Relaxed structures from a DFT study of these cases:
- Al on Si's site with added H near the interface of SiO2 on the polar faces of 4H-SiC
- Al on Si's site near the interface of SiO2 on the polar faces of 4H-SiC

They can include metastable forms and reference structures, such as a clean host or a free molecule. Learned potentials proposed many of the starting structures, and made any amorphous part.

A periodic cell (AlC91H9O63Si119), relaxed in r2SCAN:
283
Lattice="11.0972 0 0 -0.4268 11.089 0 -0.8096 0.6209 25.9901" pbc="T T T"
C 4.063 4.64 0.488
C 4.93 1.64 0.634
C 3.174 7.628 0.613
C 10.852 0.113 0.747
C 7.962 1.043 0.718
C 1.887 2.386 0.74
C 0.974 5.304 0.71
C 6.161 6.867 0.683
C 8.279 9.028 0.688
C 2.319 10.562 0.74
C 10.015 3.054 0.767
C 7.035 3.892 0.758
C 9.185 6.069 0.798
C 0.186 8.291 0.784
C 5.304 9.819 0.767
Si 3.626 2.904 1.217
Si 2.756 5.857 1.153
Si 6.597 2.178 1.328
Si 5.741 5.133 1.276
Si 7.856 7.323 1.337
Si 4.88 8.088 1.316
Si 1.898 8.821 1.325
Si 7.035 10.323 1.252
Si 4.034 11.046 1.344
Si 1.461 0.664 1.359
Si 0.606 3.582 1.364
Si 8.739 4.32 1.373
Si -0.223 6.588 1.417
Si 9.986 9.5 1.359
Si 9.635 1.367 1.475
C 3.622 2.903 3.144
C 2.754 5.847 3.107
C 1.471 0.673 3.24
C 6.598 2.155 3.216
C 0.621 3.613 3.242
C 8.739 4.36 3.245
C 5.732 5.115 3.176
C 7.88 7.322 3.218
C 4.882 8.075 3.2
C 1.908 8.809 3.214
C 10.004 9.523 3.24
C 7.038 10.315 3.173
C 4.037 11.039 3.223
C 9.605 1.391 3.31
C -0.218 6.575 3.27
Si 6.175 0.432 3.84
Si 3.187 1.183 3.835
Si 5.313 3.391 3.821
Si 2.342 4.131 3.801
Si 7.442 5.598 3.839
Si 4.452 6.343 3.806
Si 1.5 7.075 3.832
Si 6.596 8.573 3.82
Si 3.611 9.309 3.847
Si 0.212 1.901 3.899
Si 8.303 2.637 3.87
Si 10.448 4.848 3.875
Si 9.586 7.808 3.872
Si 0.622 10.03 3.86
Si 8.732 10.754 3.878
C 6.176 0.422 5.735
C 3.187 1.179 5.739
C 5.317 3.385 5.722
C 2.344 4.132 5.711
C 7.447 5.6 5.731
C 4.458 6.345 5.71
C 1.497 7.076 5.728
C 6.595 8.568 5.719
C 3.613 9.307 5.744
C 0.203 1.905 5.773
C 8.305 2.638 5.751
C 10.447 4.856 5.755
C 9.591 7.812 5.755
C 0.625 10.035 5.754
C 8.733 10.761 5.757
Si 5.734 5.115 6.348
Si 1.481 0.677 6.377
Si 9.584 1.401 6.37
Si 6.595 2.145 6.352
Si 3.614 2.904 6.358
Si 0.643 3.636 6.366
Si 8.733 4.368 6.362
Si 2.767 5.848 6.367
Si -0.211 6.584 6.361
Si 7.872 7.332 6.352
Si 4.89 8.065 6.359
Si 1.909 8.8 6.366
Si 10.016 9.536 6.386
Si 7.027 10.281 6.37
Si 4.04 11.032 6.362
C 9.583 1.4 8.245
C 6.597 2.138 8.235
C 0.648 3.636 8.245
C 8.738 4.366 8.24
C 5.733 5.114 8.228
C -0.205 6.589 8.239
C 7.873 7.339 8.224
C 1.476 0.684 8.268
C 3.611 2.905 8.258
C 2.763 5.847 8.261
C 4.892 8.059 8.253
C 1.906 8.798 8.251
C 10.018 9.543 8.272
C 7.034 10.287 8.256
C 4.037 11.031 8.274
Si 10.044 3.116 8.845
Si 7.002 3.87 8.833
Si 9.171 6.124 8.827
Si 7.884 0.922 8.903
Si 4.896 1.699 8.871
Si 1.912 2.412 8.91
Si 4.04 4.626 8.91
Si 1.06 5.354 8.908
Si 6.181 6.827 8.899
Si 3.184 7.568 8.92
Si 0.202 8.307 8.901
Si 8.305 9.048 8.898
Si 5.342 9.772 8.874
Si 2.305 10.519 8.855
Si -0.662 11.273 8.901
C 10.057 3.102 10.706
C 6.995 3.843 10.686
C 9.184 6.127 10.677
C 7.898 0.933 10.817
C 4.888 1.712 10.822
C 1.912 2.418 10.821
C 4.044 4.622 10.82
C 1.052 5.338 10.819
C 6.225 6.786 10.762
C 3.121 7.554 10.789
C 0.192 8.313 10.797
C 8.297 9.053 10.796
C 5.357 9.854 10.754
C 2.315 10.53 10.762
C -0.656 11.283 10.797
Si 4.054 11.045 10.994
Si 8.74 4.366 11.103
Si 1.478 0.695 11.413
Si 9.598 1.437 11.448
Si 6.632 2.17 11.444
Si 5.788 5.106 11.389
Si 2.762 5.861 11.448
Si -0.246 6.567 11.4
Si 7.882 7.295 11.391
Si 1.908 8.782 11.427
Si 10.013 9.55 11.401
Si 7.03 10.297 11.436
Si 3.593 2.929 11.497
Si 0.602 3.63 11.455
Al 4.895 8.061 11.503
H 3.763 10.633 12.678
C 8.74 4.345 12.829
C 1.489 0.683 13.277
C 5.818 5.085 13.285
C -0.281 6.539 13.306
C 7.902 7.278 13.303
C 1.898 8.804 13.323
C 10.024 9.566 13.272
C 7.021 10.278 13.336
C 9.584 1.455 13.425
C 6.616 2.17 13.377
C 0.566 3.626 13.413
C 2.786 5.862 13.363
C 3.587 2.925 13.461
C 4.915 8.064 13.564
C 4 10.96 13.71
Si 7.638 5.444 13.809
Si 8.358 2.884 13.882
Si 10.197 4.797 13.858
Si 1.425 7.069 13.909
Si 9.599 7.821 13.86
Si 0.627 10.048 13.902
Si 8.736 10.779 13.935
Si 6.21 0.429 14.011
Si 3.131 1.192 14.043
Si 0.215 1.878 14.001
Si 5.354 3.415 13.966
Si 2.246 4.205 14.044
Si 4.556 6.302 13.967
Si 6.654 8.522 14.013
Si 3.547 9.145 14.205
C 8.722 4.403 15.155
H 1.276 7.124 15.361
O 9.569 7.964 15.495
O 0.685 10.231 15.548
O 6.125 0.465 15.624
O 5.514 3.579 15.605
O 4.742 6.092 15.6
O 7.024 8.58 15.641
O 8.758 10.535 15.572
O 2.899 1.14 15.668
O 0.377 1.651 15.668
O 1.99 4.463 15.666
O 3.221 8.891 15.79
H 8.703 4.436 16.242
Si 8.521 9.025 16.155
Si 1.494 0.564 16.263
Si 5.163 4.847 16.552
H 10.368 1.759 17.092
Si 2.382 5.062 17.128
Si 6.223 0.758 17.193
O 2.408 6.678 17.195
Si 3.019 8.179 17.238
O 7.445 1.794 17.373
O 3.859 4.482 17.441
O 6.255 5.225 17.678
O 8.787 8.98 17.726
O 4.881 1.476 17.768
O 4.501 8.143 17.872
O 6.033 10.401 17.902
O 1.215 11.475 17.857
O 10.02 1.542 17.969
O 2.021 9.036 18.18
O 1.467 4.481 18.33
Si 8.616 2.166 18.418
O 8.737 3.788 18.538
O 8.959 6.501 18.726
Si 5.559 9.051 18.674
Si 8.397 8.008 18.956
O 6.784 8.066 19.04
Si 1.453 10.316 18.994
Si 4.55 2.203 19.185
O 2.981 2.553 19.345
Si 5.877 5.024 19.282
O 5.467 3.477 19.485
Si 8.707 5.092 19.502
Si 1.861 3.656 19.683
H 4.833 5.935 19.74
O 0.03 10.067 19.7
O 8.173 1.461 19.806
O 4.855 9.525 20.037
O 7.229 5.233 20.15
O 0.508 2.964 20.247
O 2.501 10.661 20.203
O 4.988 1.13 20.303
O 9.022 8.617 20.304
O 9.809 4.882 20.66
Si 4.055 10.746 20.703
O 2.41 4.649 20.874
Si 10.064 9.717 20.86
Si 8.655 1.187 21.315
Si -0.53 3.612 21.327
O 9.236 11.007 21.374
O 1.048 6.714 21.745
O 9.491 2.506 21.766
O -0.242 9.04 22.101
O 7.329 0.949 22.228
Si 1.645 5.263 22.172
O 4.504 10.666 22.258
O 0.404 4.239 22.518
Si 0.191 7.644 22.759
Si 5.612 11.528 23.085
O 9.962 6.799 23.192
O 2.538 5.535 23.494
O 5.218 1.581 23.845
O 1.142 7.914 24.048
O 8.831 4.463 24.085
O 4.092 3.707 24.207
O 9.776 2.037 24.312
O 5.087 5.992 24.298
O 3.938 8.182 24.255
O 6.68 8.251 24.261
O 2.387 10.116 24.319
O 8.708 10.38 24.321
O 6.159 10.658 24.319
O -0.001 11.234 24.318
O 2.615 1.586 24.353
Si 9.589 5.879 24.459
Si 3.68 5.187 24.593
Si 4.063 2.215 24.745
Si 5.325 7.516 24.805
Si 2.444 8.562 24.755
Si 7.319 9.672 24.827
Si 1.499 11.319 24.888
Si 9.635 11.627 24.875
Si 8.801 3.126 25.032
O 7.451 2.142 25.309
O -0.093 5.665 25.271
O 8.548 6.768 25.34
H 0.995 3.019 25.635
H 6.259 4.502 25.654
H -0.642 8.865 25.679
H 4.461 10.45 25.665

A periodic cell (AlC91H9O63Si119, charge +1, net moment 1 μB), relaxed in r2SCAN:
283
Lattice="11.0972 0 0 -0.4268 11.089 0 -0.8096 0.6209 25.9901" pbc="T T T"
C 4.057 4.63 0.492
C 4.926 1.63 0.635
C 3.17 7.62 0.615
C 10.848 0.105 0.746
C 7.959 1.035 0.716
C 1.882 2.377 0.741
C 0.966 5.293 0.706
C 6.157 6.857 0.686
C 8.275 9.02 0.687
C 2.315 10.554 0.741
C 10.009 3.043 0.767
C 7.028 3.882 0.761
C 9.182 6.057 0.794
C 0.183 8.283 0.786
C 5.301 9.81 0.767
Si 3.621 2.895 1.217
Si 2.752 5.851 1.155
Si 6.589 2.168 1.33
Si 5.733 5.125 1.278
Si 7.849 7.319 1.338
Si 4.875 8.08 1.317
Si 1.895 8.815 1.327
Si 7.029 10.315 1.252
Si 4.029 11.037 1.345
Si 1.455 0.656 1.359
Si 0.599 3.571 1.366
Si 8.733 4.308 1.373
Si -0.228 6.584 1.42
Si 9.98 9.495 1.358
Si 9.63 1.358 1.477
C 3.617 2.89 3.146
C 2.748 5.835 3.112
C 1.465 0.662 3.242
C 6.593 2.142 3.218
C 0.615 3.601 3.246
C 8.734 4.348 3.247
C 5.726 5.103 3.181
C 7.875 7.311 3.221
C 4.877 8.064 3.203
C 1.904 8.799 3.218
C 9.999 9.514 3.241
C 7.033 10.303 3.176
C 4.032 11.027 3.227
C 9.599 1.381 3.314
C -0.223 6.563 3.271
Si 6.168 0.422 3.846
Si 3.18 1.172 3.839
Si 5.305 3.377 3.825
Si 2.337 4.117 3.804
Si 7.436 5.586 3.84
Si 4.446 6.335 3.811
Si 1.495 7.067 3.836
Si 6.587 8.564 3.824
Si 0.207 1.888 3.905
Si 8.295 2.625 3.876
Si 10.442 4.837 3.878
Si 9.581 7.8 3.873
Si 3.605 9.299 3.853
Si 0.616 10.022 3.863
Si 8.724 10.745 3.882
C 6.169 0.408 5.74
C 3.18 1.165 5.742
C 5.311 3.366 5.726
C 2.34 4.113 5.715
C 7.442 5.587 5.732
C 4.453 6.335 5.719
C 1.492 7.066 5.732
C 6.588 8.556 5.728
C 0.198 1.889 5.782
C 8.295 2.623 5.76
C 10.442 4.842 5.759
C 9.589 7.801 5.754
C 3.608 9.294 5.752
C 0.618 10.025 5.757
C 8.726 10.748 5.763
Si 5.73 5.094 6.342
Si 7.872 7.318 6.346
Si 1.48 0.661 6.393
Si 9.579 1.388 6.379
Si 6.585 2.126 6.37
Si 3.611 2.882 6.374
Si 0.638 3.619 6.372
Si 8.728 4.353 6.366
Si 2.759 5.828 6.362
Si -0.215 6.571 6.364
Si 4.885 8.056 6.375
Si 1.901 8.793 6.371
Si 10.011 9.525 6.39
Si 7.02 10.271 6.381
Si 4.033 11.021 6.375
C 8.731 4.353 8.246
C 5.727 5.088 8.219
C -0.21 6.577 8.243
C 7.878 7.327 8.216
C 1.477 0.666 8.284
C 9.576 1.387 8.254
C 6.58 2.115 8.256
C 3.61 2.88 8.275
C 0.641 3.62 8.252
C 2.751 5.822 8.252
C 4.885 8.055 8.296
C 1.892 8.801 8.255
C 10.007 9.532 8.277
C 7.023 10.278 8.268
C 4.025 11.025 8.267
Si 6.996 3.841 8.84
Si 9.17 6.108 8.834
Si 7.88 0.91 8.922
Si 4.88 1.649 8.942
Si 1.909 2.394 8.924
Si 10.039 3.1 8.854
Si 4.034 4.601 8.909
Si 1.05 5.333 8.911
Si 6.205 6.785 8.861
Si 3.135 7.543 8.886
Si 0.194 8.298 8.906
Si 8.296 9.039 8.904
Si 5.32 9.823 8.904
Si 2.33 10.517 8.913
Si -0.663 11.261 8.91
C 10.05 3.09 10.717
C 6.989 3.822 10.691
C 9.177 6.117 10.685
C 6.261 6.732 10.731
C 7.89 0.917 10.837
C 1.905 2.407 10.829
C 4.038 4.612 10.816
C 1.042 5.323 10.821
C 3.063 7.528 10.761
C 0.179 8.302 10.8
C 8.288 9.04 10.802
C 5.331 9.882 10.788
C 2.325 10.521 10.804
C -0.669 11.274 10.801
C 4.871 1.659 10.873
Al 4.884 8.023 11.002
Si 8.728 4.356 11.114
Si 1.47 0.676 11.418
Si 5.779 5.077 11.391
Si 2.748 5.839 11.45
Si -0.252 6.56 11.409
Si 7.887 7.295 11.411
Si 1.886 8.8 11.433
Si 10.002 9.546 11.407
Si 9.587 1.428 11.467
Si 6.605 2.152 11.461
Si 3.596 2.909 11.505
Si 0.596 3.617 11.467
Si 7.017 10.28 11.461
Si 4.016 11.003 11.489
H 5.033 8.538 12.731
C 8.74 4.342 12.839
C 1.476 0.683 13.274
C 5.817 5.09 13.277
C -0.279 6.536 13.311
C 7.899 7.28 13.329
C 1.888 8.802 13.321
C 10.015 9.563 13.273
C 9.588 1.458 13.442
C 6.62 2.177 13.392
C 0.567 3.63 13.418
C 2.789 5.868 13.357
C 7.022 10.275 13.368
C 4.015 10.985 13.423
C 3.582 2.93 13.467
C 4.931 8.109 13.739
Si 7.638 5.441 13.826
Si 8.356 2.882 13.9
Si 10.197 4.796 13.869
Si 1.426 7.076 13.917
Si 9.611 7.822 13.876
Si 0.612 10.054 13.901
Si 6.166 0.434 13.993
Si 3.159 1.161 13.976
Si 0.229 1.881 14.013
Si 5.347 3.415 13.975
Si 4.548 6.286 13.96
Si 8.739 10.788 13.955
Si 2.247 4.205 14.055
Si 6.72 8.547 14.113
Si 3.506 9.27 14.177
C 8.72 4.406 15.167
H 1.28 7.131 15.365
O 9.613 7.974 15.508
O 0.651 10.229 15.545
O 6.049 0.444 15.606
O 2.955 1.033 15.606
O 5.512 3.609 15.606
O 4.768 6.127 15.584
O 8.79 10.549 15.59
O 0.438 1.675 15.672
O 1.993 4.494 15.667
O 7.09 8.583 15.718
O 3.205 9.027 15.772
Si 1.532 0.551 16.246
Si 8.597 9.046 16.2
H 8.701 4.444 16.253
Si 5.174 4.882 16.553
H 10.404 1.785 17.109
Si 2.39 5.121 17.122
O 2.439 6.738 17.135
Si 6.217 0.774 17.168
Si 3.035 8.248 17.203
O 7.451 1.804 17.32
O 3.864 4.535 17.432
O 6.266 5.261 17.673
O 4.884 1.491 17.761
O 4.529 8.197 17.806
O 8.867 9.001 17.764
O 1.24 11.487 17.841
O 6.072 10.432 17.885
O 10.017 1.547 17.963
O 2.038 9.059 18.181
O 1.481 4.558 18.335
Si 8.607 2.173 18.394
O 8.725 3.796 18.523
Si 5.581 9.084 18.645
O 8.963 6.506 18.712
Si 8.419 8.015 18.968
O 6.805 8.098 19.014
Si 1.458 10.335 18.993
Si 4.552 2.226 19.174
O 2.985 2.593 19.31
Si 5.883 5.048 19.277
O 5.475 3.499 19.462
Si 8.708 5.099 19.49
Si 1.87 3.695 19.669
H 4.837 5.959 19.734
O 0.035 10.075 19.694
O 8.156 1.467 19.781
O 4.854 9.553 19.997
O 7.234 5.253 20.145
O 0.517 2.993 20.219
O 2.5 10.682 20.205
O 4.978 1.159 20.302
O 9.037 8.601 20.328
O 9.808 4.89 20.648
Si 4.058 10.765 20.687
O 2.421 4.664 20.878
Si 10.072 9.722 20.859
Si 8.651 1.193 21.29
Si -0.526 3.619 21.305
O 9.228 11.01 21.353
O 9.498 2.507 21.74
O 1.047 6.722 21.75
O -0.234 9.056 22.107
O 7.333 0.959 22.22
Si 1.642 5.268 22.171
O 4.516 10.665 22.239
O 0.401 4.242 22.507
Si 0.188 7.653 22.758
Si 5.617 11.527 23.071
O 9.958 6.805 23.194
O 2.528 5.532 23.503
O 5.217 1.569 23.845
O 8.826 4.459 24.088
O 1.133 7.914 24.056
O 4.09 3.7 24.21
O 9.765 2.027 24.306
O 5.084 5.982 24.304
O 3.936 8.174 24.259
O 6.68 8.239 24.268
O 2.392 10.112 24.323
O 8.71 10.365 24.322
O 6.161 10.651 24.306
O -0.003 11.228 24.32
O 2.61 1.582 24.356
Si 9.585 5.875 24.451
Si 3.675 5.179 24.59
Si 4.062 2.205 24.739
Si 5.322 7.507 24.804
Si 2.441 8.556 24.753
Si 7.316 9.664 24.82
Si 1.497 11.312 24.885
Si 9.631 11.618 24.868
Si 8.796 3.117 25.027
O 7.444 2.134 25.313
O -0.1 5.667 25.275
O 8.549 6.762 25.346
H 0.99 3.01 25.635
H 6.251 4.491 25.656
H -0.643 8.856 25.681
H 4.459 10.44 25.665

A periodic cell (AlC91H9O63Si119, charge +2), relaxed in r2SCAN:
283
Lattice="11.0972 0 0 -0.4268 11.089 0 -0.8096 0.6209 25.9901" pbc="T T T"
C 4.055 4.631 0.488
C 4.924 1.63 0.631
C 3.171 7.621 0.61
C 10.848 0.105 0.74
C 7.96 1.036 0.707
C 1.881 2.379 0.737
C 0.962 5.29 0.694
C 6.159 6.857 0.681
C 8.276 9.021 0.682
C 2.314 10.556 0.736
C 10.007 3.042 0.762
C 7.026 3.881 0.756
C 9.185 6.054 0.782
C 0.185 8.284 0.781
C 5.3 9.811 0.762
Si 3.619 2.897 1.213
Si 2.752 5.856 1.15
Si 7.026 10.318 1.246
Si 6.584 2.169 1.326
Si 5.73 5.127 1.274
Si 7.846 7.326 1.335
Si 4.874 8.082 1.313
Si 1.897 8.819 1.323
Si 4.026 11.04 1.341
Si 1.454 0.657 1.355
Si 0.594 3.57 1.364
Si 8.73 4.306 1.369
Si -0.228 6.592 1.419
Si 9.978 9.498 1.355
Si 9.629 1.359 1.474
C 3.616 2.89 3.143
C 2.746 5.835 3.108
C 1.466 0.663 3.239
C 6.594 2.141 3.214
C 0.615 3.602 3.242
C 8.733 4.348 3.243
C 5.726 5.103 3.178
C 7.877 7.31 3.217
C 4.877 8.064 3.199
C 1.904 8.8 3.215
C 10 9.514 3.238
C 7.034 10.303 3.172
C 4.032 11.027 3.224
C 9.6 1.381 3.311
C -0.223 6.563 3.267
Si 6.166 0.422 3.844
Si 3.179 1.173 3.837
Si 5.304 3.378 3.822
Si 2.336 4.118 3.802
Si 7.434 5.586 3.838
Si 4.445 6.336 3.808
Si 1.496 7.07 3.835
Si 6.586 8.566 3.822
Si 0.206 1.889 3.904
Si 8.294 2.626 3.874
Si 10.44 4.837 3.875
Si 9.58 7.803 3.872
Si 3.605 9.301 3.851
Si 0.616 10.024 3.861
Si 8.723 10.746 3.88
C 6.169 0.407 5.738
C 3.18 1.164 5.74
C 5.311 3.366 5.723
C 2.341 4.112 5.713
C 7.443 5.586 5.729
C 4.453 6.334 5.716
C 1.492 7.066 5.73
C 6.589 8.556 5.725
C 3.608 9.293 5.749
C 0.199 1.889 5.78
C 8.296 2.623 5.758
C 10.442 4.842 5.756
C 9.589 7.801 5.753
C 0.619 10.025 5.755
C 8.726 10.748 5.762
Si 5.731 5.093 6.341
Si 7.873 7.318 6.345
Si 1.481 0.66 6.393
Si 9.58 1.388 6.378
Si 6.587 2.125 6.369
Si 3.612 2.88 6.373
Si 0.638 3.618 6.371
Si 8.729 4.352 6.365
Si 2.76 5.827 6.361
Si -0.214 6.57 6.364
Si 4.885 8.056 6.373
Si 1.903 8.793 6.371
Si 10.013 9.525 6.39
Si 7.021 10.27 6.38
Si 4.035 11.02 6.374
C 8.731 4.352 8.245
C 5.727 5.088 8.218
C -0.209 6.577 8.242
C 7.878 7.328 8.215
C 1.478 0.665 8.284
C 9.577 1.386 8.254
C 6.581 2.114 8.255
C 3.611 2.879 8.274
C 0.641 3.619 8.252
C 2.751 5.822 8.251
C 4.886 8.055 8.292
C 1.893 8.801 8.255
C 10.008 9.532 8.276
C 7.024 10.277 8.267
C 4.026 11.024 8.267
Si 6.997 3.84 8.84
Si 9.172 6.107 8.834
Si 7.881 0.908 8.924
Si 4.881 1.647 8.944
Si 1.911 2.393 8.925
Si 10.04 3.098 8.857
Si 4.035 4.599 8.91
Si 1.052 5.332 8.913
Si 6.205 6.785 8.862
Si 3.138 7.542 8.887
Si 0.196 8.297 8.908
Si 8.298 9.038 8.905
Si 5.321 9.819 8.906
Si 2.332 10.515 8.914
Si -0.661 11.26 8.912
C 10.051 3.089 10.719
C 6.989 3.822 10.69
C 9.177 6.118 10.684
C 6.261 6.732 10.73
C 7.891 0.917 10.837
C 1.906 2.408 10.829
C 4.038 4.611 10.815
C 1.042 5.322 10.821
C 3.064 7.527 10.761
C 0.18 8.302 10.8
C 8.288 9.04 10.802
C 5.331 9.88 10.788
C 2.325 10.521 10.804
C -0.669 11.274 10.801
C 4.871 1.658 10.874
Al 4.883 8.022 11.024
Si 8.724 4.359 11.117
Si 1.469 0.677 11.422
Si 5.776 5.078 11.396
Si -0.254 6.562 11.415
Si 7.885 7.297 11.417
Si 1.885 8.802 11.438
Si 10.001 9.547 11.413
Si 9.585 1.429 11.475
Si 6.603 2.153 11.468
Si 3.595 2.91 11.512
Si 0.595 3.619 11.474
Si 2.746 5.84 11.455
Si 7.016 10.282 11.467
Si 4.015 11.004 11.495
H 5.04 8.559 12.736
C 8.745 4.337 12.841
C 1.478 0.682 13.275
C 5.82 5.088 13.278
C -0.278 6.535 13.313
C 7.901 7.277 13.33
C 1.888 8.801 13.322
C 10.016 9.562 13.275
C 9.59 1.456 13.444
C 6.621 2.176 13.395
C 0.569 3.629 13.419
C 2.791 5.868 13.358
C 7.024 10.273 13.37
C 4.015 10.983 13.425
C 3.583 2.93 13.468
C 4.933 8.109 13.736
Si 7.639 5.44 13.832
Si 8.355 2.881 13.907
Si 10.197 4.796 13.876
Si 1.427 7.076 13.923
Si 9.612 7.822 13.883
Si 0.612 10.055 13.908
Si 6.165 0.434 14.001
Si 3.16 1.161 13.982
Si 0.23 1.881 14.021
Si 5.348 3.415 13.983
Si 4.55 6.286 13.963
Si 8.739 10.787 13.963
Si 2.247 4.206 14.063
Si 6.721 8.546 14.12
Si 3.505 9.269 14.184
C 8.719 4.407 15.17
H 1.279 7.131 15.371
O 9.613 7.974 15.511
O 0.65 10.231 15.548
O 6.048 0.441 15.609
O 2.956 1.032 15.608
O 5.515 3.613 15.609
O 4.774 6.129 15.584
O 8.791 10.547 15.594
O 0.442 1.677 15.674
O 1.987 4.496 15.669
O 7.092 8.581 15.721
O 3.203 9.023 15.774
Si 8.598 9.045 16.21
Si 1.533 0.552 16.254
H 8.698 4.446 16.256
Si 5.175 4.884 16.56
H 10.413 1.799 17.128
Si 2.386 5.12 17.129
O 2.437 6.737 17.134
Si 6.22 0.77 17.175
Si 3.035 8.247 17.211
O 7.455 1.801 17.316
O 3.861 4.535 17.429
O 6.266 5.264 17.678
O 4.887 1.488 17.765
O 4.53 8.194 17.805
O 8.867 9 17.771
O 1.24 11.489 17.846
O 6.075 10.427 17.886
O 10.017 1.544 17.971
O 2.037 9.06 18.183
O 1.478 4.553 18.338
Si 8.606 2.173 18.395
O 8.725 3.796 18.518
Si 5.581 9.08 18.648
O 8.963 6.505 18.712
Si 8.418 8.012 18.975
O 6.804 8.094 19.018
Si 1.456 10.334 18.998
Si 4.553 2.224 19.178
O 2.986 2.591 19.309
Si 5.884 5.048 19.285
O 5.476 3.498 19.462
Si 8.71 5.097 19.489
Si 1.87 3.689 19.671
H 4.838 5.958 19.741
O 0.03 10.075 19.692
O 8.148 1.47 19.782
O 4.85 9.551 19.997
O 7.238 5.25 20.149
O 0.519 2.986 20.224
O 2.495 10.681 20.211
O 4.977 1.157 20.307
O 9.036 8.598 20.335
O 9.813 4.888 20.644
Si 4.055 10.762 20.687
O 2.42 4.661 20.88
Si 10.068 9.725 20.858
Si 8.649 1.195 21.288
Si -0.526 3.616 21.304
O 9.225 11.012 21.354
O 9.494 2.508 21.743
O 1.048 6.723 21.747
O -0.233 9.062 22.107
O 7.333 0.958 22.224
Si 1.638 5.268 22.167
O 4.512 10.661 22.241
O 0.396 4.245 22.509
Si 0.189 7.658 22.749
Si 5.615 11.524 23.066
O 9.957 6.81 23.187
O 2.522 5.533 23.504
O 5.219 1.564 23.849
O 8.82 4.462 24.087
O 1.13 7.916 24.054
O 4.095 3.7 24.209
O 9.763 2.027 24.304
O 5.086 5.981 24.303
O 3.938 8.176 24.256
O 6.688 8.232 24.268
O 2.396 10.115 24.321
O 8.712 10.362 24.32
O 6.159 10.647 24.305
O -0.002 11.226 24.315
O 2.607 1.588 24.354
Si 9.584 5.876 24.435
Si 3.674 5.18 24.58
Si 4.061 2.205 24.732
Si 2.441 8.558 24.742
Si 5.323 7.507 24.795
Si 7.316 9.664 24.811
Si 1.498 11.314 24.876
Si 9.632 11.617 24.858
Si 8.794 3.116 25.018
O 7.442 2.131 25.311
O -0.106 5.679 25.274
O 8.557 6.765 25.346
H 0.989 3.013 25.631
H 6.248 4.489 25.651
H -0.642 8.856 25.676
H 4.459 10.441 25.659
